| Crystal | Symmetry | Case | Functional | Remark | Work function Φ [eV] |
|---|---|---|---|---|---|
| LaScNi2Si2 | P-3m1 | (11-20) surface, 4.1 Å film | EV93 | - | 2.96 |
| ZrPdNiSn (1 1 0) | F-43m | film thickness 6.8 Å | vdW-DF3-opt2 | - | 4.35 |
| Sc6PtCu5 | Cmmm | (010) surface, 20.5 Å film | WC | - | 2.87 |
| Ru2PtNiAl4 (1 1 0) | P4mm | film thickness 4.3 Å | DFT-PBEsol | - | 4.88 |
| ScIrCoGa (1 1 0) | F-43m | film thickness 6.4 Å | BEEF-vdW | - | 4.23 |
| ZrNb2Mo2 (0 0 1) | Cmcm | film thickness 7.0 Å | BEEF-vdW | - | 4.75 |
| CoPtNi3Al3 (1 1 0) | P4mm | film thickness 6.0 Å | DFT-r2SCAN | - | 4.96 |
| SrCrMn2F8 | Cmmm | (100) surface, 3.5 Å film | r2SCAN+rVV10 | not the ground state | 3.89 |
| VMo6 | R-3m | (10-11) surface, 3.7 Å film | DFT (LDA) | - | 4.45 |
| TaRhGe (0 1 0) | Pnma | film thickness 7.7 Å | DFT-HSE06 | - | 4.74 |
| PtCu6 | R-3m | (10-11) surface, 6.9 Å film | optB88-vdW | - | 4.73 |
| PdIn2 | - | (111)-oriented slab, thickness of about 7 Å, with substitution of the outermost In by Cd | rVV10 | doubtful | 4.06 |
| NbFe2In (1 1 0) | Fm-3m | film thickness 6.4 Å | DFT (LDA) | - | 4.64 |
| PtSnTe (1 0 0) | Pca2_1 | film thickness 9.7 Å | optB88-vdW | - | 4.58 |
| Ag3InGa3 (0001) | P6_3/mmc | film thickness 11.9 Å | SG4 | - | 4.24 |
| FeNi5 | P4/mmm | (110) surface, 6.9 Å film | r2SCAN+rVV10 | - | 4.87 |
| Ca3Zn2Ge4 (0 1 0) | C2/m | film thickness 6.3 Å | DFT-r2SCAN | - | 3.70 |
| Mg4CuZn | - | (100) film, about 13 Å thick, with Ca for the outermost Mg | DFT-HSE06 | - | 2.92 |
| Co4PdNi | P-6m2 | (11-20) surface, 5.1 Å film | DFT-r2SCAN | - | 4.51 |
| BaNiGe (1 0 0) | P4/nmm | film thickness 10.3 Å | DFT (LDA) | - | 2.26 |
| Ni2InSn2 | - | (100)-oriented slab, thickness ≈ 9 Å, indexed as {100} in the underlying tetragonal cell, Bi substituted for the outermost Sn | DFT-HSE06 | - | 4.13 |
| Ta2BSe2 | - | substitutional P impurity at the Se site in a sheet, 1 out of 14 | DFT-HSE06 | doubtful | 5.26 |
| ZrAg2In (1 1 0) | P4mm | film thickness 6.8 Å | r2SCAN+D3(BJ)-ATM | - | 4.12 |
| FeZn2 | Cmcm | (001) surface, 6.3 Å film | DFT-PBEsol | - | 4.70 |
| Ba2CaIn2Sb4 (0 1 0) | C2/m | film thickness 7.7 Å | DFT-HSE06 | - | 3.59 |
| Ag2V3S6Te (10-10) | P-62m | film thickness 9.4 Å | DFT-HSE06 | - | 4.79 |
| CoAuCu4Sn6 (1 0 0) | C2/m | film thickness 12.5 Å | SG4 | - | 4.36 |
| RbKPtTe2 (1 0 0) | Imm2 | film thickness 8.0 Å | TM | - | 3.40 |
| BaCaZn | C2/m | (010) surface, 8.8 Å film | DFT-r2SCAN | - | 2.47 |
| Pd2Ag7 (10-10) | P-31m | film thickness 8.5 Å | r2SCAN+SOC | - | 4.14 |
| Pd8SbP2 (1 0 0) | C2/m | film thickness 10.6 Å | DFT-HSE06 | doubtful: the k-mesh, or the interpolation on it, may be too coarse | 4.76 |
| ScTe2 (1 0 0) | Immm | film thickness 11.7 Å | DFT-HSE06 | - | 5.00 |